First-principles data

The (100) face of Sc-Zr-Co compound ScZr₂Co (#62) (9.2 Å thick film) was studied in MACE-MPA-0 (machine-learned potential), where its surface energy γ equals 1.7 J m⁻².

The (110) face of Hf-Fe-Cu compound Hf₃Fe₂Cu (#123) (10.9 Å thick film) was studied in hybrid DFT (HSE06) (remark: doubtful: it includes the strain energy of another functional's geometry), where its surface energy γ equals 2.3 J m⁻².

The (101) surface of Nb5Se4 (I4/m) (9.7 Å film) was studied in HSEsol (remark: doubtful: it includes the strain energy of another functional's geometry), where its surface energy γ equals 1.6 J m⁻².

Within DFT (LDA), the (10-11) surface of Mn3Fe (P63/mmc) (11.5 Å film) (remark: doubtful: it includes the strain energy of another functional's geometry) is found to have a surface energy γ of 4.2 J m⁻².